Calculated properties

Compound  System  Theory  Remark  A(¹¹⁹Sn) principal value (smallest in magnitude) [MHz]  Intermediate-magnitude principal value of the ¹¹⁹Sn hyperfine tensor [MHz]  Principal ¹¹⁹Sn hyperfine coupling constant of largest magnitude [MHz]
rutile tin dioxide  zinc substituting for tin (Zn_Sn), charge 0, spin 1, about C2v symmetry, nucleus: Sn with 6 O at 2.01 to 2.08 Å, 4.71 Å from the atom with the most spin, mean of 2 alike  hybrid DFT (HSE06)  a lower, rearranged state exists; the isotropic part lacks core polarization  6.92  7.04  7.40